First-principles data

According to r²SCAN with half a core hole, an O atom (neighbours Ga at 1.91 Å (which has 3 O), Zn at 2.02 Å (4 O), Zn at 2.07 Å (4 O), Zn at 2.08 Å (4 O); 2.74 Å from the defect) at an O vacancy (charge 0; the missing O was bonded to 2 Ga and 1 Zn; nearest metals Ga at 1.4 Å, Ga at 1.5 Å, Zn at 2.8 Å, In at 2.9 Å and In at 3.4 Å) in InGaZnO4 in the amorphous phase (remark: such values missed their lab check; a learned potential made the glass; includes a lasting rearrangement of the glass) has a shift of the onset of the O K-edge absorption (relative to the same atom without the defect) of -0.55 eV and a shift of the centroid of the O K-edge absorption (relative to the same atom without the defect) of -0.22 eV.